Calculated properties

We ran PBEsol on FeTi₂S₄ (Fd-3m) (at 6 GPa) and found that its magnetic moment is 0.00 μB per atom.

When Co6Ge5Al (Cmmm) is calculated with r2SCAN, the magnetic moment is 0.43 μB per atom.

When TlMnOSe (P4/nmm) is calculated with HSE06, the magnetic moment is 0.99 μB per atom.

Experiment gives unstrained MnCoP (Pnma) a saturation moment per atom of 1 μB (approximate). We ran PBEsol on MnCoP (P-62m) (on the lattice of MnRhP) and found that its magnetic moment is 1.04 μB per atom.

We ran PBEsol on MnSb4Se7 (C2/m) (spins 120° spiral) and found that its magnetic moment is 0.00 μB per atom.

When CuSnF₆ (I4/m) is calculated with r2SCAN, the magnetic moment is 0.12 μB per atom.

We ran r2SCAN on Fe₄Cd₃Ge (P4/mmm) (remark: doubtful: it relaxed to a cell whose proportions differ from the given one's by over 8%) and found that its magnetic moment is 1.39 μB per atom.

When NpPd₂Si₂ (I4/mmm) (+3.6% biaxial strain in the (110) plane) is calculated with PBEsol+SOC (remark: not the ground state), the magnetic moment is 0.66 μB per atom.

When CrTl (Fd-3m) is calculated with HISS, the magnetic moment is 0.00 μB per atom.

Experimentally, MnGe (B20, P213) has a saturation moment per atom of 0.95 μB (in a saturating field, 5 K, approximate; field-induced technical saturation above about 13 T, helimagnet, magnetization curves). When manganese monogermanide (MnGe) (P6/mmm) is calculated with r2SCAN, the magnetic moment is 1.10 μB per atom.

We ran r2SCAN on VMnPd6 (P4/mmm) (at 10 GPa) and found that its magnetic moment is 0.64 μB per atom.

When RuPd₃Ge₂Si₂ (P4mm) (+0.75% biaxial strain in the (001) plane) is calculated with PBEsol, the magnetic moment is 0.06 μB per atom.

When TiCoGe (P-62m) (at 2.5 GPa) is calculated with MS1, the magnetic moment is 0.33 μB per atom.

When LaNiO2 (P4/mmm) (+2.4% uniaxial strain along [001], other dimensions held) is calculated with PBEsol, the magnetic moment is 0.04 μB per atom.

We ran LDA on Ba₂MnPtN (P4/mmm) (at 4 GPa) and found that its magnetic moment is 0.00 μB per atom.

When AgNi₃Cu₂ (P-3m1) (on the lattice of CoNi3Cu2) is calculated with HSEsol, the magnetic moment is 0.41 μB per atom.

When Ta₃Nb₂CrC₆ (P3m1) (-1.5% uniaxial strain along [1-100]) is calculated with LDA, the magnetic moment is 0.12 μB per atom.

When MnNi6Ga (P4/mmm) is calculated with WC, the magnetic moment is 0.64 μB per atom.

When RbMnGeO₄ (Pna2₁) is calculated with PBE+U, the magnetic moment is 0.00 μB per atom.

When SrCaFeSnO₆ (F-43m) is calculated with BEEF-vdW, the magnetic moment is 0.40 μB per atom.

We ran r2SCAN on CsCrSb₂S₇ (C2) (spins parallel) (remark: doubtful: the cell isn't fully relaxed) and found that its magnetic moment is 0.27 μB per atom.

We ran r2SCAN on Co₃GaAl₂In (C2/m) (-4.5% biaxial strain in the (001) plane, other dimensions held) and found that its magnetic moment is 0.15 μB per atom.

We ran r2SCAN+rVV10 on Fe₃Ni₄ (R3) and found that its magnetic moment is 1.66 μB per atom.

We ran PBEsol+SOC on Mg₂FeIr₄Ge₃ (P-4m2) and found that its magnetic moment is 0.30 μB per atom.